DFT results

Cd substituting for Ga in Sc2InGaO6 [R3] (1 in 4) was studied in DFT (PBEsol), where its substitution energy equals 3.87 eV.
Ti incorporated on the Bi sublattice (site 2 of 2) in SnBi2ZnO6 [R3, #146] (1 out of 8) was studied in optB88-vdW (remark: doubtful: it includes the strain energy of another functional's geometry), where its substitution energy equals -3.43 eV.
Ag incorporated on the Ni sublattice in Ni3CoSi8 [Pm-3m, #221] (1 out of 6) was studied in DFT (PBE) (remark: doubtful: it includes the strain energy of another functional's geometry), where its substitution energy equals 3.52 eV.
Within DFT (PBEsol), Ga incorporated on the Si sublattice (site 2 of 5) in Ge3Si5 [R3m, #160] (1 out of 20) is found to have a substitution energy of 0.39 eV.
Within MACE-MPA-0 (machine-learned potential), S incorporated on the As sublattice (site 1 of 3) in Nb6As5P [C2, #5] (1 out of 15) is found to have a substitution energy of -0.12 eV.
Zr incorporated on the Hf sublattice in AuHf2 [I4/mmm, #139] (doped at 1 in 18, biaxially strained by -0.75% in the (001) plane) was studied in DFT (PBEsol), where its substitution energy equals 0.03 eV.
P substituting for Se in 2H-WSe2 [P63/mmc] (1 in 16) was studied in PBE+D3(BJ), where its substitution energy equals 1.14 eV.
Within DFT (LDA), Al substituting for Ga in zinc-blende GaAs [F-43m] (1 in 16) (remark: doubtful: it includes the strain energy of another functional's geometry) is found to have a substitution energy of -0.34 eV.
Within vdW-DF-C09, Cl incorporated on the S sublattice (site 1 of 3) in Pt4S3Se5 [P3m1, #156] (1 out of 9) (remark: doubtful: it includes the strain energy of another functional's geometry) is found to have a substitution energy of 0.47 eV.
Li incorporated on the Rh sublattice in Al4RhIr [I4/mmm, #139] (1 out of 4) was studied in MACE-MPA-0 (machine-learned potential), where its substitution energy equals 2.40 eV.
Within MACE-MPA-0 (machine-learned potential), P incorporated on the Se sublattice (site 2 of 2) in Zn5S2Se2Te [Imm2, #44] (1 out of 6) is found to have a substitution energy of 1.22 eV.
Within MACE-MPA-0 (machine-learned potential), Co incorporated on the Pt sublattice in Ni5PtFeMn [Immm, #71] (1 out of 4) is found to have a substitution energy of 0.49 eV.
Bi substituting for Ge in SiGe [Imm2] (1 in 16) was studied in DFT (PBE) (remark: doubtful: it includes the strain energy of another functional's geometry), where its substitution energy equals 1.28 eV.
Pb incorporated on the Ga sublattice in AlGa [R-3m, #166] (1 out of 25) was studied in DFT (PBEsol) (remark: doubtful), where its substitution energy equals 1.01 eV.
Within DFT (PBEsol), Nb incorporated on the Sc sublattice in TaScB4 [Pmmm, #47] (1 out of 4) is found to have a substitution energy of 0.78 eV.
Y incorporated on the Hf sublattice in NbHfC2 [Pmmm, #47] (in-plane biaxial strain of +0.8%, (100) orientation (pseudocubic {110}), 1-in-8 substitution) was studied in PET-OMat-S (machine-learned potential), where its substitution energy equals 1.67 eV.
Within vdW-DF-cx, Cr substituting for Mo in WMoSi4 [Fddd] (1 in 4) (remark: doubtful: it includes the strain energy of another functional's geometry) is found to have a substitution energy of 0.65 eV.
Within DFT (PBEsol), Bi incorporated on the Si sublattice in SrSi2 [P4332, #212] (1 out of 16) is found to have a substitution energy of 0.84 eV.
Within DFT (PBEsol), Ca incorporated on the La sublattice in LaB6 [Pm-3m, #221] (1 out of 8) is found to have a substitution energy of 1.25 eV.
Within DFT (PBE), Ga incorporated on the Sn sublattice (site 2 of 2) in Sn3HfO8 [P2/m, #10] (1 out of 6) is found to have a substitution energy of 1.60 eV.
Within DFT (PBE), B incorporated on the N sublattice in Nb2TaN3 [R32, #155] (doped at 1 in 12, biaxially strained by -1% in the (0001) plane) (remark: doubtful: it includes the strain energy of another functional's geometry) is found to have a substitution energy of 3.03 eV.
Within MACE-MPA-0 (machine-learned potential), Ti substituting for Ca in CaPd5 [P6/mmm] (under +1.6% of biaxial strain in the (0001) plane, 1 in 6) is found to have a substitution energy of 1.56 eV.
Within DFT (r2SCAN), Ca substituting for Ba in Ba2HfZrO6 [P4/mmm] (1 in 6) is found to have a substitution energy of 0.83 eV.
Within DFT (PBE), Cl incorporated on the S sublattice in PtS [P42/mmc, #131] (doped at 1 in 16, biaxially strained by -0.75% in the (001) plane) (remark: doubtful: it includes the strain energy of another functional's geometry) is found to have a substitution energy of 1.60 eV.
Within DFT (PBEsol), Sb incorporated on the Ge sublattice in GeSi7 [R3, #146] (1 out of 4) is found to have a substitution energy of 0.56 eV.
In substituting for Al (next to 8 Al and 4 Ta) in Ta3Al5 [P4/mmm] (1 in 20) was studied in r2SCAN+rVV10 (remark: doubtful: it includes the strain energy of another functional's geometry), where its substitution energy equals 0.88 eV.
Within r2SCAN+D3(BJ), Br incorporated on the Se sublattice in β-GaSe [P63/mmc, #194] (doped at 1 in 16, biaxially strained by +2.4% in the (0001) plane) (remark: doubtful: it includes the strain energy of another functional's geometry) is found to have a substitution energy of 1.03 eV.
Hg substituting for Al in In2AlN3 [P3m1] (1 in 4) was studied in vdW-DF-C09 (remark: doubtful: it includes the strain energy of another functional's geometry), where its substitution energy equals 4.57 eV.
Within DFT (r2SCAN), Sc incorporated on the Ti sublattice (site 1 of 2) in Co4Ti4SbAs3 [P-43m, #215] (1 out of 8) is found to have a substitution energy of 0.49 eV.
Within DFT (PBEsol), Ga incorporated on the Cr sublattice in rutile CrO2 [P42/mnm, #136] (1 out of 8) is found to have a substitution energy of 1.26 eV.
Co incorporated on the Ca sublattice (4-fold site) in orthorhombic Ca2Si (1 out of 16) was studied in MACE-MPA-0 (machine-learned potential), where its substitution energy equals 1.59 eV.
Ge incorporated on the Ga sublattice in Pb2GaHg2Pt [R-3m, #166] (1 out of 4) was studied in MACE-MPA-0 (machine-learned potential), where its substitution energy equals 0.46 eV.